Simulation summary

When CuInTeS (Cc) is calculated with GGA-PBEsol, the mean distance from S to its 4 nearest neighbours is 2.396 Å and the mean distance from Te to its 4 nearest neighbours is 2.685 Å.
When KRbMg3GeP4 (P2) (+1.2% [001] uniaxial strain) is calculated with PET-MAD-S 1.6+D3(BJ) (machine-learned potential), the energy relative to the unstrained cell is 0.364 meV/atom and the uniaxial stress, positive in tension is 0.396 GPa.
We ran GGA-PBEsol on CsRbK2OI2 (I4mm) and found that its static dielectric constant is 7.0.
When CrMn2Ru (Fm-3m) (at the lattice parameters of CrMn2Ni) is calculated with PBEsol+DMFT (remark: doubtful: a control may not isolate what it is meant to, or may not be quite as described), the largest lasting moment of a d shell in the paramagnet is 2.783 μB and the largest instantaneous moment of a d shell is 3.186 μB.